Computed values

CuInCl4 (space group #82)
functional: r2SCAN+rVV10 shifted to the HSE06 gap
static index of refraction (electronic only): 1.84
optical dielectric constant: 3.40
refractive index at a wavelength of 589 nm: 1.90
Δn (long-wavelength limit): 0.036
birefringence at 589 nm: 0.050
constringence: 17

AgGaSnSe4 (space group #82)
functional: r2SCAN+rVV10 shifted to the HSE06 gap
static index of refraction (electronic only): 2.73
optical dielectric constant: 7.46
refractive index at a wavelength of 589 nm: 3.14
Δn (long-wavelength limit): 0.042
birefringence at 589 nm: 0.005
threshold energy for direct absorption of 1 per micrometer: 1.78 eV

Cs4RbCuSb2 (space group #166)
functional: r2SCAN+rVV10 shifted to the HSE06 gap
static index of refraction (electronic only): 2.57
optical dielectric constant: 6.61
refractive index at a wavelength of 589 nm: 3.70
Δn (long-wavelength limit): 0.267
birefringence at 589 nm: 1.062
threshold energy for direct absorption of 1 per micrometer: 1.93 eV

CdBeTe2 (space group #122)
functional: r2SCAN+rVV10 shifted to the HSE06 gap
static index of refraction (electronic only): 2.68
optical dielectric constant: 7.20
refractive index at a wavelength of 589 nm: 2.92
Δn (long-wavelength limit): 0.082
birefringence at 589 nm: 0.105
threshold energy for direct absorption of 1 per micrometer: 2.81 eV

K3Sc2TiTe6 (space group #12)
functional: r2SCAN+rVV10 shifted to the HSE06 gap
static index of refraction (electronic only): 2.65
optical dielectric constant: 7.01
refractive index at a wavelength of 589 nm: 3.14
Δn (long-wavelength limit): 0.317
birefringence at 589 nm: 0.723
threshold energy for direct absorption of 1 per micrometer: 1.66 eV

C8H23AgN2O5 (space group P-1)
functional: r2SCAN+rVV10 shifted to the HSE06 gap
static index of refraction (electronic only): 1.59
optical dielectric constant: 2.53
refractive index at a wavelength of 589 nm: 1.61
Δn (long-wavelength limit): 0.046
birefringence at 589 nm: 0.049
constringence: 56

Na2Tl3GaBr6 (space group C2/m)
functional: r2SCAN+rVV10 shifted to the HSE06 gap
static index of refraction (electronic only): 2.12
optical dielectric constant: 4.48
refractive index at a wavelength of 589 nm: 2.24
Δn (long-wavelength limit): 0.043
birefringence at 589 nm: 0.052
threshold energy for direct absorption of 1 per micrometer: 2.75 eV

PrSiP3 (space group #33)
functional: r2SCAN shifted to the HSE06 gap
static index of refraction (electronic only): 3.39
optical dielectric constant: 11.5
refractive index at a wavelength of 589 nm: 3.88
Δn (long-wavelength limit): 0.178
birefringence at 589 nm: 0.195
threshold energy for direct absorption of 1 per micrometer: 1.06 eV

RaCu2O2 (space group #141)
functional: r2SCAN shifted to the HSE06 gap
static index of refraction (electronic only): 2.22
optical dielectric constant: 4.91
refractive index at a wavelength of 589 nm: 2.34
Δn (long-wavelength limit): 0.028
birefringence at 589 nm: 0.043
threshold energy for direct absorption of 1 per micrometer: 2.85 eV

RbMn2PuBr8 (space group P-3)
functional: r2SCAN+U+rVV10 shifted to the HSE06 gap
static index of refraction (electronic only): 1.76
optical dielectric constant: 3.09
refractive index at a wavelength of 589 nm: 1.79
Δn (long-wavelength limit): 0.034
birefringence at 589 nm: 0.038
constringence: 37

CrHPO3·2H2O (space group P212121)
functional: r2SCAN+U shifted to the HSE06 gap
static index of refraction (electronic only): 1.57
optical dielectric constant: 2.47
refractive index at a wavelength of 589 nm: 1.59
Δn (long-wavelength limit): 0.013
birefringence at 589 nm: 0.014
constringence: 64

KBiMgF6 (space group P-31c)
functional: r2SCAN shifted to the HSE06 gap + spin-orbit coupling
static index of refraction (electronic only): 1.52
optical dielectric constant: 2.32
refractive index at a wavelength of 589 nm: 1.55
Δn (long-wavelength limit): 0.047
birefringence at 589 nm: 0.048
constringence: 35